First-principles data

crystal, space group, system, theory, remark, γ_surf [J/m2]
(100)-oriented Ba2ScO4 surface, #139, film thickness 8.3 Å, HSE06, doubtful: it includes the strain energy of another functional's geometry, 0.72
(100)-oriented MnBiS2Br surface, #12, film thickness 12.5 Å, LDA, not the ground state; doubtful: it includes the strain energy of another functional's geometry, 0.56
NaBaAgSnSe4, I-4, "(100) surface, 3.7 Å film", optB88-vdW, doubtful: it includes the strain energy of another functional's geometry, 0.37
(11-20)-oriented Au3In3Sn surface, #148, film thickness 8.2 Å, PET-OMat-S (machine-learned potential), -, 0.44
(11-20)-oriented KNaPH surface, #156, film thickness 7.4 Å, MACE-MPA-0 (machine-learned potential), -, 0.36
(010)-oriented AuAg3 surface, #12, film thickness 8.6 Å, r2SCAN+D3(BJ), -, 1.46
(100)-oriented dicobalt nitride surface, #58, film thickness 6.3 Å, WC, doubtful: it includes the strain energy of another functional's geometry, 3.11
(010)-oriented YScGe2 surface, #26, film thickness 5.6 Å, r2SCAN+D3(BJ)-ATM, -, 1.65
(100)-oriented BaMg2AgGa surface, #107, film thickness 9.3 Å, vdW-DF2, doubtful: it includes the strain energy of another functional's geometry, 0.62
(11-20)-oriented LaHfAs2 surface, #166, film thickness 10.0 Å, GGA-PBEsol, -, 1.31
BeHgZn2S4, R3m, "(11-20) surface, 9.4 Å film", r²SCAN, -, 0.31
(001)-oriented holmium dodecaboride surface, #225, film thickness 7.4 Å, GGA-PBEsol, -, 3.81
Ag2HgGeTe4, I-42m, "(100) surface, 6.3 Å film", r²SCAN, -, 0.34
(10-10)-oriented Mg5Bi surface, #189, film thickness 9.6 Å, HSE06, doubtful: it includes the strain energy of another functional's geometry, 0.69
InAsO4, I41/amd, "(110) surface, 9.7 Å film", r²SCAN, -, 0.82
Mg8Bi, I4/mmm, "(100) surface, 9.7 Å film", PET-OMat-S (machine-learned potential), -, 0.64
(100)-oriented tricopper germanide surface, #139, film thickness 3.7 Å, HISS, doubtful: it includes the strain energy of another functional's geometry, 1.16
(110)-oriented MgZrZn2 surface, #225, film thickness 20.7 Å, GGA-PBEsol, -, 1.34
(100)-oriented Ta5Au surface, #65, film thickness 5.1 Å, PET-MAD-S 1.6 (machine-learned potential), -, 2.87
(100)-oriented Y2ScAu2 surface, #127, film thickness 11.9 Å, GGA-PBEsol, -, 1.40
(110)-oriented MoCoGa surface, #216, film thickness 9.8 Å, mBEEF, doubtful: it includes the strain energy of another functional's geometry, 2.65
(100)-oriented Ca2Ir2Ni surface, #71, film thickness 10.8 Å, PET-OMat-S (machine-learned potential), -, 1.18
(110)-oriented half-Heusler ThRhSb surface, -, film thickness 9.4 Å, r²SCAN, -, 1.18
(11-20)-oriented RbGeO6I surface, #149, film thickness 10.1 Å, GGA-PBEsol, -, 0.82
(110)-oriented RhPtGe surface, #216, film thickness 10.1 Å, r2SCAN+SOC, -, 1.69
Hf3Ti2N5, I4/mmm, "(001) surface, 11.0 Å film", HSE06, doubtful: it includes the strain energy of another functional's geometry, 1.22
(11-20)-oriented KCdBiCl6 surface, #149, film thickness 6.9 Å, HSE12s, doubtful: it includes the strain energy of another functional's geometry, 0.15
(010)-oriented W3CrB4 surface, #44, film thickness 7.7 Å, GGA-PBEsol, -, 4.08
(001)-oriented Hf2TiN2 surface, #12, film thickness 16.9 Å, HSE06, doubtful: it includes the strain energy of another functional's geometry, 2.46
(001)-oriented AuCu3In surface, #74, film thickness 12.7 Å, PET-MAD-S 1.6 (machine-learned potential), -, 1.24
(110)-oriented La2O surface, #123, film thickness 7.7 Å, GGA-PBEsol, -, 0.77
AuSn3Sb, P21/c, "(100) surface, 9.6 Å film", MS-B86bl, doubtful: it includes the strain energy of another functional's geometry, 0.28